{"compound": "HgFrF₃", "space_group": "Pm3̄m", "method": "DFT-r2SCAN", "mean net atomic charge of Fr from Bader analysis [e]": 0.94, "mean net atomic charge of Hg from Bader analysis [e]": 1.31, "mean net atomic charge of F from Bader analysis [e]": -0.75}
{"compound": "InLu₂", "space_group": "P6₃/mmc", "method": "DFT-r2SCAN", "calculated electronic band gap [eV]": 0.0}
{"compound": "CoAg₂Cl₄", "space_group": "I4̄2m", "method": "r2SCAN+U+rVV10", "effective density of states at the valence band edge at 300 K [per cm³]": 1.5e+20, "E(VB) − E(VB−1) in the spin channel of the valence-band maximum [eV]": 0.04, "energy offset to the valence-band maximum of the other spin channel [eV]": 0.04}
{"compound": "GdLaO₂I₂", "space_group": "P4mm", "method": "r2SCAN+rVV10", "largest sphere-integrated spin magnetisation [μ_B]": 6.86}
{"compound": "Sr2Ca3Ga5Si5", "space_group": "P-6m2", "method": "DFT-r2SCAN", "mean net atomic charge of Sr from Bader analysis [e]": 1.34, "mean net atomic charge of Ca from Bader analysis [e]": 1.37, "mean net atomic charge of Ga from Bader analysis [e]": -0.46, "mean net atomic charge of Si from Bader analysis [e]": -0.89}
{"compound": "Zn₂Pd₂Ca", "space_group": "I4/mmm", "method": "DFT-r2SCAN", "DOS at the Fermi level [per eV per atom]": 0.40}
{"compound": "VSiO₉P₂", "space_group": "P4/ncc", "method": "DFT-HSE06", "size of the largest magnetic moment inside any vanadium atomic sphere [μ_B]": 0.72, "size of the largest magnetic moment inside any oxygen atomic sphere [μ_B]": 0.12}
{"compound": "strontium selenate", "space_group": "Cmce", "method": "r2SCAN shifted to the HSE06 gap", "refractive index at 589 nm for light polarized along a": 1.67, "refractive index n along [010] at λ = 589 nm": 1.67, "index of refraction along c at a wavelength of 589 nm": 1.72}
{"compound": "NpCu5Al7", "space_group": "Imm2", "system": "237Np Mössbauer spectrum", "method": "DFT-r2SCAN", "isomer shift at Np nuclei (NpAl₂ standard) [mm/s]": 11}
{"compound": "PbTl₂I₂Cl₂", "space_group": "I4/mmm", "method": "r2SCAN+rVV10", "formation energy [eV/atom]": -1.0}
{"compound": "ZrCuAgSe₃", "space_group": "P2₁/m", "method": "DFT-r2SCAN", "bulk modulus [GPa]": 42}
{"compound": "Ag₃BaSi", "space_group": "P4/nmm", "method": "DFT-r2SCAN", "mean Bader basin volume V_Bader of Ba [Å3]": 26.4, "mean Bader basin volume V_Bader of Ag [Å3]": 23.0, "mean Bader basin volume V_Bader of Si [Å3]": 20.5}